Relaxed structures from a DFT study of WF6 adsorbed on a free monolayer of MoSe2

They can include metastable forms and reference structures, such as a clean host or a free molecule. Learned potentials proposed many of the starting structures, and made any amorphous part.

A slab (F6Mo16Se32W), relaxed in r2SCAN+rVV10 with the first atom held:
55
Lattice="13.2216 0 0 -6.6108 11.4502 0 0 0 24" pbc="T T F"
Se 1.653 0.954 5
Se 4.96 0.954 4.999
Se 8.266 0.954 4.998
Se 11.572 0.953 4.999
Se 0.002 3.816 5.001
Se 3.308 3.817 5
Se 6.613 3.817 5
Se 9.918 3.817 5
Se -1.652 6.678 5
Se 1.656 6.678 4.999
Se 4.961 6.678 5.001
Se 8.266 6.679 5.001
Se -3.304 9.541 5
Se 0.002 9.541 4.998
Se 3.309 9.541 4.999
Se 6.613 9.541 5.001
Mo 0.002 1.908 6.657
Mo 3.307 1.908 6.655
Mo 6.613 1.908 6.655
Mo 9.92 1.908 6.654
Mo -1.651 4.771 6.657
Mo 1.655 4.77 6.657
Mo 4.961 4.77 6.657
Mo 8.265 4.77 6.657
Mo -3.303 7.633 6.657
Mo 0.002 7.631 6.654
Mo 3.308 7.633 6.657
Mo 6.613 7.633 6.658
Mo -4.955 10.496 6.657
Mo -1.651 10.495 6.655
Mo 1.656 10.495 6.654
Mo 4.96 10.495 6.657
Se 1.655 0.954 8.313
Se 4.959 0.954 8.309
Se 8.268 0.954 8.307
Se 11.57 0.954 8.313
Se 0.002 3.817 8.313
Se 3.308 3.816 8.313
Se 6.613 3.815 8.315
Se 9.918 3.816 8.313
Se -1.65 6.679 8.313
Se 1.655 6.679 8.313
Se 4.96 6.679 8.314
Se 8.266 6.679 8.314
Se -3.302 9.542 8.314
Se 0.003 9.539 8.307
Se 3.307 9.542 8.314
Se 6.613 9.542 8.313
F 6.674 1.468 11.217
F -1.237 10.665 11.217
F 1.364 10.666 11.211
W 0.066 11.415 12.28
F 5.378 0.715 13.343
F 7.98 0.715 13.338
F 0.069 9.912 13.338

A slab (F6Mo16Se32W), relaxed in r2SCAN+rVV10 with the first atom held:
55
Lattice="13.2216 0 0 -6.6108 11.4502 0 0 0 24" pbc="T T F"
Se 1.653 0.954 5
Se 4.96 0.954 5.001
Se 8.264 0.955 5.001
Se 11.57 0.955 5.001
Se 0.001 3.817 5
Se 3.307 3.818 4.999
Se 6.612 3.817 5.001
Se 9.916 3.818 5
Se -1.652 6.681 5.001
Se 1.654 6.681 5.001
Se 4.959 6.68 5.001
Se 8.264 6.68 5.002
Se -3.304 9.542 5.001
Se 0.001 9.543 5.002
Se 3.306 9.542 5.001
Se 6.611 9.542 5
Mo 0.001 1.909 6.658
Mo 3.307 1.91 6.656
Mo 6.612 1.909 6.658
Mo 9.916 1.91 6.657
Mo -1.653 4.772 6.656
Mo 1.655 4.772 6.656
Mo 4.959 4.771 6.657
Mo 8.265 4.771 6.657
Mo -3.304 7.634 6.658
Mo 0.001 7.634 6.658
Mo 3.306 7.634 6.658
Mo 6.612 7.635 6.658
Mo -4.958 10.495 6.657
Mo -1.652 10.497 6.658
Mo 1.654 10.497 6.658
Mo 4.959 10.496 6.657
Se 1.657 0.953 8.31
Se 4.958 0.956 8.314
Se 8.265 0.956 8.315
Se 11.567 0.954 8.311
Se 0.001 3.822 8.309
Se 3.306 3.817 8.314
Se 6.612 3.818 8.314
Se 9.917 3.818 8.314
Se -1.652 6.679 8.314
Se 1.654 6.679 8.314
Se 4.959 6.68 8.314
Se 8.264 6.68 8.314
Se -3.305 9.542 8.314
Se 0.001 9.542 8.315
Se 3.307 9.542 8.315
Se 6.612 9.543 8.315
F 0.008 0.448 11.227
F -1.294 2.702 11.209
F 1.311 2.701 11.203
W 0.011 1.961 12.276
F 1.312 1.22 13.342
F 11.935 1.22 13.348
F 0.012 3.473 13.322

A slab (F6Mo16Se32W), relaxed in r2SCAN+rVV10 with the first atom held:
55
Lattice="13.2216 0 0 -6.6108 11.4502 0 0 0 24" pbc="T T F"
Se 1.653 0.954 5
Se 4.961 0.954 5.003
Se 8.264 0.955 5.007
Se 11.567 0.954 5.003
Se 0 3.819 5.003
Se 3.307 3.819 5.003
Se 6.612 3.817 5.007
Se 9.916 3.817 5.007
Se -1.652 6.68 5.007
Se 1.653 6.681 5.006
Se 4.959 6.68 5.007
Se 8.264 6.679 5.007
Se -3.303 9.54 5.003
Se 0.001 9.542 5.007
Se 3.305 9.542 5.007
Se 6.61 9.54 5.004
Mo -0.002 1.91 6.657
Mo 3.308 1.91 6.657
Mo 6.611 1.908 6.663
Mo 9.917 1.908 6.663
Mo -1.652 4.771 6.663
Mo 1.653 4.771 6.661
Mo 4.958 4.771 6.663
Mo 8.264 4.771 6.664
Mo -3.304 7.634 6.663
Mo 0 7.634 6.663
Mo 3.306 7.634 6.663
Mo 6.611 7.634 6.663
Mo -4.957 10.494 6.657
Mo -1.653 10.497 6.661
Mo 1.653 10.497 6.663
Mo 4.96 10.497 6.661
Se 1.653 0.955 8.301
Se 4.956 0.955 8.318
Se 8.264 0.955 8.32
Se 11.572 0.955 8.318
Se 0.002 3.815 8.318
Se 3.305 3.815 8.318
Se 6.611 3.817 8.32
Se 9.918 3.817 8.32
Se -1.652 6.679 8.32
Se 1.653 6.678 8.319
Se 4.959 6.679 8.32
Se 8.264 6.68 8.32
Se -3.306 9.544 8.318
Se -0.001 9.543 8.319
Se 3.307 9.543 8.319
Se 6.613 9.544 8.319
F 0.355 1.731 11.286
F 2.96 1.766 11.276
F -4.923 10.944 11.312
W 1.671 1.012 12.353
F 0.386 0.26 13.43
F 2.985 0.294 13.419
F 1.656 2.529 13.391

A slab (F6Mo16Se32W), relaxed in r2SCAN+rVV10 with the first atom held:
55
Lattice="13.2216 0 0 -6.6108 11.4502 0 0 0 24" pbc="T T F"
Se 1.653 0.954 5
Se 4.958 0.954 5.001
Se 8.263 0.955 5
Se 11.569 0.955 5
Se -0.002 3.815 4.997
Se 3.307 3.815 4.997
Se 6.611 3.817 5.001
Se 9.915 3.817 5
Se -1.656 6.679 4.996
Se 1.652 6.68 4.994
Se 4.96 6.679 4.998
Se 8.262 6.679 5
Se -3.306 9.543 5
Se -0.001 9.544 4.997
Se 3.306 9.545 4.997
Se 6.611 9.542 5.001
Mo 0 1.909 6.656
Mo 3.305 1.909 6.656
Mo 6.61 1.909 6.657
Mo 9.916 1.909 6.657
Mo -1.653 4.772 6.654
Mo 1.653 4.769 6.65
Mo 4.957 4.772 6.655
Mo 8.263 4.771 6.657
Mo -3.306 7.633 6.656
Mo -0.003 7.635 6.65
Mo 3.307 7.636 6.65
Mo 6.61 7.633 6.657
Mo -4.958 10.496 6.657
Mo -1.653 10.496 6.657
Mo 1.652 10.496 6.655
Mo 4.957 10.497 6.656
Se 1.653 0.955 8.313
Se 4.958 0.954 8.313
Se 8.263 0.953 8.313
Se 11.569 0.955 8.313
Se 0.001 3.819 8.312
Se 3.304 3.818 8.312
Se 6.609 3.818 8.313
Se 9.917 3.818 8.312
Se -1.652 6.679 8.311
Se 1.652 6.679 8.294
Se 4.955 6.68 8.313
Se 8.263 6.68 8.313
Se -3.305 9.541 8.313
Se 0.001 9.539 8.313
Se 3.305 9.541 8.311
Se 6.61 9.542 8.313
F 1.787 5.225 11.311
F 0.2 7.291 11.256
F 2.782 7.631 11.303
W 1.568 6.728 12.351
F 0.359 5.821 13.396
F 2.934 6.173 13.448
F 1.344 8.228 13.389
